DFT results

r²SCAN gives Mg on In's site next to P on In's site in zinc-blende InP (space group F-43m) (charge +1, Cs symmetry, atom: the defect's Mg, with 4 P as neighbours) (remark: further local modes may be missing) a maximum eigenvalue of the atom's 3×3 on-site Hessian block (all other atoms frozen) of 7.49 eV/Å², a middle eigenvalue of the on-site force-constant matrix with all other atoms held fixed of 6.51 eV/Å² and a self-force constant along the softest principal axis with the rest of the lattice frozen of 4.91 eV/Å².
r²SCAN gives C on O's site next to Ta on Hf's site in HfO2 (space group Pca21) (charge +3, at a 3-fold site of O, C1 symmetry, atom: the defect's C, with 2 O, 1 Ta and 1 Hf as neighbours) a maximum eigenvalue of the atom's 3×3 on-site Hessian block (all other atoms frozen) of 36.1 eV/Å², a middle eigenvalue of the on-site force-constant matrix with all other atoms held fixed of 16.5 eV/Å² and a self-force constant along the softest principal axis with the rest of the lattice frozen of 12.7 eV/Å².
r²SCAN gives a H interstitial defect paired with a H interstitial defect in wurtzite beryllium oxide (space group No. 186) (charge 0, C3v symmetry, atom: the other of the defect's two H, with 1 H as neighbours) a maximum eigenvalue of the atom's 3×3 on-site Hessian block (all other atoms frozen) of 47.1 eV/Å², a middle eigenvalue of the on-site force-constant matrix with all other atoms held fixed of 3.69 eV/Å², a self-force constant along the softest principal axis with the rest of the lattice frozen of 3.67 eV/Å² and a harmonic zero-point energy difference (H minus D) of 88 meV.
r²SCAN predicts that Si incorporated on the In sublattice paired with the In vacancy in CuAu-I ordered GaInAs₂ (In and Ga in alternate (001) planes (the real alloy is mostly random), charge -2, Cs symmetry, atom: the defect's Si, with 4 As as neighbours) has a maximum eigenvalue of the atom's 3×3 on-site Hessian block (all other atoms frozen) of 11.3 eV/Å², a middle eigenvalue of the on-site force-constant matrix with all other atoms held fixed of 10.0 eV/Å² and a self-force constant along the softest principal axis with the rest of the lattice frozen of 9.76 eV/Å².
r²SCAN predicts that B on Si's site next to interstitial Cr in diamond cubic Si (space group Fd-3m) (charge 0, C3v symmetry, atom: the defect's B, with 4 Si and 1 Cr as neighbours) (remark: further local modes may be missing) has a maximum eigenvalue of the atom's 3×3 on-site Hessian block (all other atoms frozen) of 16.8 eV/Å², a middle eigenvalue of the on-site force-constant matrix with all other atoms held fixed of 8.46 eV/Å² and a self-force constant along the softest principal axis with the rest of the lattice frozen of 8.26 eV/Å².
r²SCAN gives C incorporated on the As sublattice paired with S incorporated on the As sublattice in ZB gallium arsenide (charge 0, Cs symmetry, atom: the defect's S, with 4 Ga as neighbours) a maximum eigenvalue of the atom's 3×3 on-site Hessian block (all other atoms frozen) of 7.05 eV/Å², a middle eigenvalue of the on-site force-constant matrix with all other atoms held fixed of 6.77 eV/Å² and a self-force constant along the softest principal axis with the rest of the lattice frozen of 4.60 eV/Å².
r²SCAN gives B on C's site next to S on C's site in 4H-SiC (space group P63mc) (4H polytype, charge +1, Cs symmetry, atom: the defect's B, with 4 Si as neighbours) a maximum eigenvalue of the atom's 3×3 on-site Hessian block (all other atoms frozen) of 30.2 eV/Å², a middle eigenvalue of the on-site force-constant matrix with all other atoms held fixed of 27.1 eV/Å² and a self-force constant along the softest principal axis with the rest of the lattice frozen of 23.9 eV/Å².
r²SCAN predicts that an O interstitial paired with an O interstitial in HZO (space group No. 7) (polar orthorhombic phase, Hf and Zr in alternate (001) planes, charge +2, at a 3-fold site of O, C1 symmetry, atom: the O with the 2nd shortest nearest-neighbour distance of the defect's 3, with 1 O, 1 Hf and 1 Zr as neighbours) (remark: the structure may be metastable in r2SCAN) has a maximum eigenvalue of the atom's 3×3 on-site Hessian block (all other atoms frozen) of 27.6 eV/Å², a middle eigenvalue of the on-site force-constant matrix with all other atoms held fixed of 25.6 eV/Å² and a self-force constant along the softest principal axis with the rest of the lattice frozen of 5.76 eV/Å².
r²SCAN gives Mg incorporated on the B sublattice paired with a N-on-B antisite in hexagonal boron nitride (at the measured lattice, charge +1, C1 symmetry, atom: the defect's N, with 3 N as neighbours) a maximum eigenvalue of the atom's 3×3 on-site Hessian block (all other atoms frozen) of 72.6 eV/Å², a middle eigenvalue of the on-site force-constant matrix with all other atoms held fixed of 53.3 eV/Å² and a self-force constant along the softest principal axis with the rest of the lattice frozen of 19.1 eV/Å².
r²SCAN gives F on O's site next to interstitial H in cubic Y2O3 (space group Ia-3) (charge 0, C1 symmetry, atom: the defect's H, with 4 Y and 6 O as neighbours) a maximum eigenvalue of the atom's 3×3 on-site Hessian block (all other atoms frozen) of 5.54 eV/Å², a middle eigenvalue of the on-site force-constant matrix with all other atoms held fixed of 4.52 eV/Å², a self-force constant along the softest principal axis with the rest of the lattice frozen of 3.33 eV/Å² and a harmonic zero-point energy difference (H minus D) of 59 meV.
r²SCAN predicts that P incorporated on the Si sublattice paired with Y incorporated on the Hf sublattice in zircon-type hafnium silicate (charge 0, C2v symmetry, atom: the defect's P, with 4 O as neighbours) has a maximum eigenvalue of the atom's 3×3 on-site Hessian block (all other atoms frozen) of 73.5 eV/Å², a middle eigenvalue of the on-site force-constant matrix with all other atoms held fixed of 61.9 eV/Å² and a self-force constant along the softest principal axis with the rest of the lattice frozen of 54.9 eV/Å².
r²SCAN gives Sn on In's site next to interstitial O in bixbyite In2O3 (space group Ia-3) (charge +1, C1 symmetry, atom: the defect's O, with 1 O, 1 Sn and 1 In as neighbours) a maximum eigenvalue of the atom's 3×3 on-site Hessian block (all other atoms frozen) of 30.3 eV/Å², a middle eigenvalue of the on-site force-constant matrix with all other atoms held fixed of 16.4 eV/Å² and a self-force constant along the softest principal axis with the rest of the lattice frozen of 2.54 eV/Å².
r²SCAN gives a F interstitial defect paired with an O interstitial defect in α-germanium (at the measured lattice, charge +1, Cs symmetry, atom: the defect's F, with 2 Ge as neighbours) a maximum eigenvalue of the atom's 3×3 on-site Hessian block (all other atoms frozen) of 15.7 eV/Å², a middle eigenvalue of the on-site force-constant matrix with all other atoms held fixed of 5.48 eV/Å² and a self-force constant along the softest principal axis with the rest of the lattice frozen of 1.18 eV/Å².